| Compound | Space group | System | Theory | Remark | Result |
|---|---|---|---|---|---|
| CrIr₃ | Pm3̄m | Cr-site vanadium, site fraction 1/8 | mTASK | - | DOS near E_F (about ±0.4 eV) 0.689 states/eV per atom; spin polarization near E_F 28.63 %; total magnetization of the cell 11.68 μB; largest single-site spin moment (m_max) 3.098 μB |
| Mg₈NiPd₅Cu₂ | P2/m | - | HSE06 | doubtful: it includes the strain energy of another functional's geometry | formation enthalpy -0.58 eV/atom |
| GaAl5As4Sb2 | P3m1 | neutral As vacancy (site 3 of 4), 48-atom cell | PBEsol | - | computed energy separation between the highest filled and lowest empty states 0.000 eV |
| Cd₆SSe₂Te₃ | P4̄m2 | - | DD-r2SCANH | - | computed largest energy gap near the Fermi level 1.604 eV; computed energy separation between the highest filled and lowest empty states 1.604 eV |
| Ag₂FeGeSe₄ | Pmn2₁ | neutral Ge interstitial (Geᵢ), supercell size: 32 atoms, reference: pure elements | HSE06 | doubtful: it includes the strain energy of another functional's geometry | ΔE_f 2.68 eV |
| Cd₄STe₃ | Pmm2 | Cd-site Ga (Ga_Cd) (next to 4 Te), site fraction 1/16 | HSE06 | - | computed largest energy gap near the Fermi level 1.182 eV; computed energy separation between the highest filled and lowest empty states 0.000 eV |
| AuAgIn₄ | P4/mmm | - | r2SCAN+SOC | - | DOS near E_F (about ±0.4 eV) 0.318 states/eV per atom |
| Zn₅Se₃Te₂ | R3m | - | HSEsol | - | computed E_gap 1.25 eV |
| UFeSi(010) slab | Pnma | 7.7 Å slab | PBEsol | - | work function 4.18 eV |
| CrAl₁₂ | - | (001) film, ~8 Å thick, outermost Al replaced by Zn | r2SCAN | - | DOS near E_F (about ±0.2 eV) 0.318 states/eV per atom; largest single-site spin moment (m_max) 2.913 μB |
| 4H-NbSe2 | P-6m2 | Zn substituting for Nb (site 1 of 3), 6.25% Zn | rVV10 | doubtful: the cells may differ in a second way, such as a distortion that only some of them made, so their differences needn't come from the stated change | DOS near E_F (about ±0.4 eV) 0.714 states/eV per atom |
| Cd2MgHg3Zn2S8 | C2 | - | r2SCAN | - | formation enthalpy -0.72 eV/atom |
| wurtz-kesterite Li₂ZnGeSe₄ | - | Li-site Na (Na_Li) (site 1 of 2), site fraction 1/8 | r2SCAN+rVV10 | - | substitution energy E_sub 0.32 eV |
| BaNbRhAs₂(100) slab | I4̄m2 | 12.2 Å slab | WC | - | DOS near E_F (about ±0.2 eV) 0.583 states/eV per atom |
| TiHf₂PtSe₈ | P2/m | - | LDA | doubtful: it includes the strain energy of another functional's geometry | formation enthalpy -1.01 eV/atom |
| CaNiAgGe | P4/nmm | Ge-site Ga (Ga_Ge), site fraction 1/8 | r2SCAN | - | DOS near E_F (about ±0.4 eV) 0.569 states/eV per atom |
| Pd₃Ag₂Sn | P2/m | - | r2SCAN | - | average volume per atom 16.5 Å³ per atom |
| Ag₁₀Au₂AlSn₃ | Pmm2 | long dopant–dopant distance | HISS | doubtful: it includes the strain energy of another functional's geometry | pair interaction energy (negative = attractive) 0.179 eV |
| TlZnCl₃(001) slab | C2/m | 19.4 Å slab | HSE12 | doubtful: the cell may not be fully relaxed | computed E_gap 5.58 eV |
| MgY₃Ir₂RhZn₂ | Amm2 | - | r2SCAN+SOC | - | DOS near E_F (about ±0.2 eV) 0.487 states/eV per atom |
| MgLaNi₂Ga₂(112̄0) slab | P3̄m1 | 4.2 Å slab | PBEsol | - | DOS near E_F (about ±0.2 eV) 0.706 states/eV per atom |
| NiZn₂O₄ | Imma | neutral Zn vacancy (V_Zn) (6-fold site), supercell size: 28 atoms, reference: pure elements | r2SCAN | - | ΔE_f 5.61 eV |
| Li2BaGeO4 | I-42m | - | rigid-ion Morse (force field) | - | K_0 76 GPa |
| Mg₄Ag₃ | I4/mmm | - | PBEsol | - | lowest zone-center optical phonon frequency (negative if imaginary) 69.71 1/cm |